Simulation summary

Formula	Space group	System	Theory	Result
tantalum vanadium oxide (TaVO5)	#85	T = 600 K	DFT-r2SCAN	lattice contribution to the thermal conductivity 3.0 W m-1 K-1; lattice contribution to thermal conductivity in the isotopically pure limit 3.0 W m-1 K-1; lattice thermal conductivity at a grain size of 100 nm 2.5 W m-1 K-1; lattice component of thermal diffusivity 1.0 mm²/s; heat capacity at constant volume (C_v) 2.89 MJ/(m³ K); heat-capacity-weighted anharmonic linewidth (% of frequency) 5.5
Zn4MnOS4	Cm	at 600 K	DFT-r2SCAN	phonon thermal conductivity along the a axis 5.2 W m-1 K-1; LTC along the b-axis 4.8 W m-1 K-1; lattice part of the thermal conductivity along c 4.8 W m-1 K-1
Ba1 Cu2 P2 S6	#2	hole carriers	HSE06+SOC	Seebeck coefficient S at T = 300 K and doping concentration 1e+18 cm⁻³ 586 μV/K; Seebeck coefficient S at T = 300 K and doping concentration 1e+19 cm⁻³ 390 μV/K; Seebeck coefficient S at T = 300 K and doping concentration 1e+20 cm⁻³ 214 μV/K; Seebeck coefficient S at T = 300 K and doping concentration 1e+21 cm⁻³ 92 μV/K
O9 P2 Sr2 Ti1	#9	T = 300 K	DFT-r2SCAN	50% thermal conductivity accumulation frequency at 100 nm grain size 83 1/cm; 90% thermal conductivity accumulation frequency at 100 nm grain size 619 1/cm
titanium tin oxide (TiSn3O8)	#71	-	DFT-r2SCAN	wavenumber of the most intense Raman band 605 1/cm; percentage share of the strongest Raman line in the spectrum's area 29; Raman scattering efficiency of the most intense mode 130 ×10⁻⁹ per cm per sr; total Raman scattering efficiency 440 ×10⁻⁹ per cm per sr; isotropic average of the electronic dielectric tensor 4.66
C1 La1 O1	#12	-	DFT-r2SCAN	highest polar LO phonon frequency 526 1/cm
B2 C2 Sm1	#127	-	DFT-r2SCAN	plasma frequency along the a axis 5.2 eV; plasma energy along the c axis 5.1 eV
B2 rubidium bromide	-	hole carriers	HSE06+SOC	Seebeck coefficient S at T = 900 K and doping concentration 1e+18 cm⁻³ 877 μV/K; Seebeck coefficient S at T = 900 K and doping concentration 1e+19 cm⁻³ 678 μV/K; Seebeck coefficient S at T = 900 K and doping concentration 1e+20 cm⁻³ 480 μV/K; Seebeck coefficient S at T = 900 K and doping concentration 1e+21 cm⁻³ 283 μV/K